Simulation summary

[rev-vdW-DF2] Ru(C6H6)(chd) adsorbed on Ru(10-15) precovered with 5.9 O per nm², 1.69 nm² cell, chd: 1,3-cyclohexadiene (remark: the layer rearranges into a higher form than its reference, and a lower one may exist; an adsorbate's ring lies on the surface, and has nearly left its metal; the search may have missed a lower arrangement of the layer): shortest bond from adsorbate Ru to surface Ru = 2.67 Å, shortest bond from adsorbate C to surface Ru = 2.17 Å, longest Ru-C bond length within the adsorbate = 2.31 Å, longest C-C bond length within the adsorbate = 1.54 Å
[rev-vdW-DF2] Ru(CH2C(CH)CH2) adsorbed on Al/Ru-terminated RuAl(110): shortest bond from adsorbate Ru to surface Ru = 2.34 Å, shortest bond from adsorbate Ru to surface Al = 2.45 Å, shortest bond from adsorbate C to surface Ru = 2.04 Å, shortest bond from adsorbate C to surface Al = 2.36 Å, longest C-C bond length within the adsorbate = 1.51 Å, Ru-C bond length within the adsorbate = 2.06 Å